Computed values

Formula & Space group & Theory & Result \\
\hline
AuBaSb & P6$_{3}$/mmc, No. 194 & r²SCAN+rVV10 & enthalpy of formation -1.06 eV atom⁻¹ \\
BeV$_{3}$Ta$_{2}$ & P6$_{3}$/mmc, No. 194 & r²SCAN & net magnetization 0.00 μB/atom \\
CoSbAs & Cc, No. 9 & r²SCAN & theoretical density 8.00 g/cm³; energy above the lowest-energy combination of other phases 56 meV atom⁻¹; E$_{coh}$ 3.54 eV atom⁻¹; electronic DOS g(E$_{F}$) 0.07 per eV per atom \\
Ni2InOF5 & I41md & r²SCAN+U & largest altermagnetic splitting between spin-up and spin-down bands 0.46 eV; mean altermagnetic band splitting 0.110 eV; E(lowest non-altermagnetic order) − E(lowest altermagnetic order) 1.7 meV per magnetic atom \\